First-principles data

* YVS6, sheet, +4.8% biaxial strain in its plane: PBEsol average nearest-neighbour interatomic distance 2.284 angstrom, vertical distance between the top and bottom atoms 5.965 angstrom, min. V–1NN distance 2.414 angstrom, maximum distance from V to its first-shell neighbors 2.717 angstrom
* zirconium silicate (ZrSiO4) in Pnc2, on the lattice of ZrTiO4: PBEsol average nearest-neighbour interatomic distance 1.776 angstrom, ⟨d⟩ from the Si site to its 4 NNs 1.721 angstrom